Simulation summary

Task: estimate the r²SCAN-D4//ωB97X-D3(BJ) result for the ligand-exchange pathway from RhF$_{6}$ + Ga(CH$_{3}$)$_{3}$ to Rh(CH$_{3}$)F$_{5}$ + Ga(CH$_{3}$)$_{2}$F in the gas phase (remark: not checked against measurements; a species has a lower, rearranged form; a species is a high-lying quartet, not what would really form).
Answer: Δ$_{r}$H(298 K) -160.5 kJ mol⁻¹

Q: What does ωB97M-V//ωB97X-D3(BJ) give for the gas-phase protolysis SnCl4 + (CH3)2NNH2 → Sn(CH3N(CH3)NH)Cl3 + HCl?
A: The Δ$_{r}$H(298 K) is 57.2 kJ mol⁻¹, the reaction Gibbs energy Δ$_{r}$G at 100 °C and 1 bar is 61.5 kJ mol⁻¹, the reaction Gibbs energy Δ$_{r}$G at 200 °C and 1 bar is 63.2 kJ mol⁻¹, the reaction Gibbs energy Δ$_{r}$G at 300 °C and 1 bar is 64.9 kJ mol⁻¹ and the reaction Gibbs energy Δ$_{r}$G at 400 °C and 1 bar is 66.4 kJ mol⁻¹.